First-principles data

| formula | system | method | smallest distance between an nickel atom and any rhodium atom [angstrom] | Bader partial charge on the Ni solute [e] | Δδ_n (normal expansion, relative to clean GB) [angstrom] |
|---|---|---|---|---|---|
| Ni at the Σ5 (001) twist grain boundary in fcc Rh | substituting for Rh, 1.38 solute atoms per nm² | r2SCAN | 2.62 | 0.23 | -0.03 |